DFT results

Crystal; Space group; Theory; Remark; Energy of mixing from Bi4O7 and Sb4O7 in the P-1 structure [meV/atom]
BiSb7O14; P1; DFT (PBEsol); doubtful: the cell and its end members may not have kept one structure; -26.56